[ωB97M-V//ωB97X-D3(BJ)] gaseous InCl2(NH2), name: amidodichloroindium: change in the cation's energy on relaxing from the neutral's geometry = -0.83 eV, change in the anion's energy on relaxing from the neutral's geometry = -1.26 eV
[PBEsol ΔSCF on r2SCAN+rVV10 geometries] p(2×1)-O/Mo(110) (0.5 ML, threefold hollow), O atom (in O4Ru; bonded to Ru) of reacted RuO4 (split into O3Ru (on Mo) and O (on Mo)), θ = 0.89 nm⁻² (remark: its lab check passed, but had no case like this; other products may be lower): core-level O 1s binding energy (from the Fermi level, calibrated to one measured line) = 529.65 eV
[transition-state theory on r2SCAN+rVV10] a-Si3N4 with 4.3 NH2/nm² and 4.3 NH/nm², WCl5 adsorbed on a full inhibitor layer of acetic acid (bound by AcOH + NH2* → C2H3O2* + NH3; 4.3 per nm²), simulation cell cross-section 1.16 nm² (remark: not checked against measurements; one patch of a glass that a learned potential made; the slab has a lower form; with estimated vibrations): Arrhenius activation energy of molecular desorption (400 °C) = 0.95 eV, log10 of the prefactor of molecular desorption in s⁻¹ (400 °C) = 17.5, log10 of the rate constant of molecular desorption in s⁻¹ (250 °C) = 8.3, log10 of the rate constant of molecular desorption in s⁻¹ (400 °C) = 10.4, log10 of the rate constant of molecular desorption in s⁻¹ (550 °C) = 11.7
[r2SCAN] a-InGaZnO (In:Ga:Zn = 2:1:1), Ga atom (bonded to 4 O; 3.71 Å from the defect) at an O vacancy (charge 0; the missing O was bonded to 2 In and 1 Ga; nearest metals Ga at 1.6 Å, In at 1.9 Å, In at 2.6 Å, Zn at 2.7 Å and Zn at 2.9 Å) (remark: not checked against measurements; a learned potential made the glass; with the core hole its sign may differ): initial-state Ga 1s binding-energy shift (relative to its element's mean in the defect-free film) = 0.38 eV, initial-state Ga 1s binding-energy shift (relative to the same atom without the defect) = 0.15 eV
[RPBE] oxygen vacancy (V_O) close to the interface between amorphous ZrO2 and amorphous Al2O3, 0.1 Å into the amorphous Al2O3 from interface 1, total charge 0, reaction: the O vacancy + H2 → 2 H on its cations (remark: one path at one site in one model; the H2 is bound to the site; a doubtful saddle; no saddle lies above both ends; not checked against measurements): energy of the transition state relative to the neutral site alone and H2 in the gas = 1.18 eV
[ωB97M-V/SMD//B3LYP-D4] Si–O bond cleavage in the low-k organosilicate cluster model Si(OSiH3)2(CH3)–OSiH3 by HF with HCl in aqueous solution, 3 additional explicit water molecules, 1 M preassociated etchant, associative pathway (remark: this method missed its lab check; in ωB97M-V/SMD it lies below a neighboring minimum, so is no barrier from that side): Gibbs energy of the second transition state relative to the separated reactants (Si-O breaks, 25 °C) = 50.3 kJ/mol
[r2SCAN] amorphous In-Zn oxide (In:Zn = 1:2), In atom (neighbours O at 2.05, 2.05, 2.08 and 2.10 Å; nearest metal Zn at 3.06 Å; 2.52 Å from the defect) at an O vacancy (charge +1; the missing O was bonded to 4 In; nearest metals In at 1.9 Å, In at 2.0 Å, In at 2.5 Å, Zn at 2.9 Å and In at 3.0 Å) (remark: a learned potential made the glass; it may ionize in a larger cell; this form is never the stable one in HSE06): net s spin on the atom (in its PAW sphere) = 0.001 electrons, net p spin on the atom (in its PAW sphere) = -0.001 electrons, net d spin on the atom (in its PAW sphere) = 0.001 electrons
[ωB97M-V/SMD//B3LYP-D4 with no outer waters] aqueous conversion of [MoO3(C6H4O2)]²⁻ (distorted trigonal bipyramidal, singlet, ligand bound by 2 phenolic O) to [MoO3(C6H4O2)(H2O)]²⁻ (octahedral, singlet, ligand bound by 2 phenolic O), balanced by liquid water; ligand, in any protonation state: catecholate (remark: not checked against measurements): standard Gibbs energy change at 25 °C = 10.5 kJ/mol
[r2SCAN+rVV10] a shorted capacitor of polar (Pca21) Hf0.5Zr0.5O2 (001) between Mo(110) electrodes, 8 cation planes thick, ordered alloy, bcc Mo strained to fit the film, abrupt single-domain model, polarization counted from cubic fluorite, with 1/2 F added for each outermost cation at its top interface, polarized away from the top interface, planes counted from the interface that the polarization points away from (remark: not checked against measurements): density of states at the Fermi level in cation plane 7 = 0.0087 per eV per cation, density of states at the Fermi level in cation plane 8 = 0.15 per eV per cation
[scalar-relativistic PBE0] neutral Cu atom interacting with a neutral Cs atom in vacuum, collision: head-on, energy: CM frame, electronic state: lowest found (remark: not checked against measurements): distance of closest approach (at 1000 eV) = 0.642 Å, distance of closest approach (at 3000 eV) = 0.4586 Å
[transition-state theory on r2SCAN+rVV10] Ti adatom at a close-packed Cu(100) step (remark: this method missed its lab check on barriers): rate per path of descending the step by a hop (25 °C) = 0.0014 s⁻¹, rate per path of descending the step by a hop (100 °C) = 1.8 s⁻¹, rate per path of descending the step by a hop (250 °C) = 6500 s⁻¹, rate per path of descending the step by a hop (400 °C) = 610000 s⁻¹
[r2SCAN with semicore states] amorphous In-Ga-Zn oxide (In:Ga:Zn = 3:1:1), O atom (bonded to 3 In and 1 Zn at 1.98 to 2.46 Å), defect-free, quenched sample 3 (remark: such values missed their lab check; a learned potential made the glass): quadrupole coupling C_Q of ¹⁷O = 2.74 MHz
[RPBE//rev-vdW-DF2] AlH2(N(CH3)2)* → AlH(N(CH3)2)* + H* on W(110): activation barrier from the adsorbed reactant = 0.05 eV, energy of the transition state relative to the gas-phase reactant = -2.21 eV
[transition-state theory on rev-vdW-DF2//r2SCAN+rVV10] TiN (100), bare, reaction Ru(dmbd)(CO)3 → Ru(dmbd)(CO)2* + CO* (Ru(dmbd)(CO)3 = tricarbonyl(2,3-dimethylbutadiene)ruthenium), 10 Pa gas pressure, 1.16 nm² cell (remark: this method missed its lab check on sticking probabilities; with estimated vibrations): log10 of the rate constant of the reaction from the adsorbed state in s⁻¹ (250 °C) = 7.1
[HSE06 on r2SCAN geometries] a-GaZnO (Ga:Zn = 2:1), H atom (neighbours Ga at 1.63 Å (which has 3 O), Ga at 1.84 Å (3 O); nearest O at 2.65 and 2.76 Å) at an O vacancy holding one H (charge 0; as H on metal; the missing O was bonded to 3 Ga; nearest metals Ga at 1.6 Å, Ga at 1.9 Å, Ga at 2.1 Å, Ga at 3.6 Å and Ga at 3.6 Å) (remark: a learned potential made the glass; this form is never the stable one in HSE06): net s spin on the atom (in its PAW sphere) = 0.029 electrons
[transition-state theory on r2SCAN-D4//PBE0-D3(BJ)] gas-phase reaction RhF3 + H2 → RhHF2 + HF (remark: not checked against measurements; oxidative addition wasn't searched): log10 of the rate per molecule in s⁻¹ under 100 Pa of the co-reactant (200 °C) = 1.5, log10 of the rate per molecule in s⁻¹ under 100 Pa of the co-reactant (300 °C) = 1.9, log10 of the rate per molecule in s⁻¹ under 100 Pa of the co-reactant (400 °C) = 2.2